Calculated properties

r²SCAN gives Rh₅Ir₂Zn (I4/mmm, #139) a real part of the dielectric constant at a wavelength of 633 nm of -29 and an imaginary dielectric function ε2(633 nm) of 35.
r2SCAN+rVV10 gives La5AuSe8 (I-4) a density-of-states mass of conduction electrons of 1.7 mₑ, a Nc at 300 K of 5.5e+19 per cm³, an energy of the next conduction band above the lowest one of 0.03 eV, an effective mass of a hole (m*h) of 0.99 mₑ, a hole density-of-states effective mass of 2.6 mₑ and a 300 K effective density of valence-band states NV of 1.1e+20 per cm³.
r2SCAN+rVV10 gives FrAs₄O₆Br (P6/mmm, #191) an avg. Bader vol. (Fr) of 39.8 Å3, an avg. Bader vol. (As) of 15.7 Å3, an avg. Bader vol. (O) of 15.4 Å3 and an avg. Bader vol. (Br) of 36.2 Å3.
r²SCAN gives CaHfIr₂Al (I4̄m2, #119) a Hf 5d orbital occupancy per atom of 3.0, a normalized first moment of the occupied Hf 5d projected density of states about EF of -2.86 eV, an Ir 5d orbital occupancy per atom of 8.2, a normalized first moment of the occupied Ir 5d projected density of states about EF of -2.92 eV, an Al 3p orbital occupancy per atom of 2.2 and a normalized first moment of the occupied Al 3p projected density of states about EF of -3.46 eV.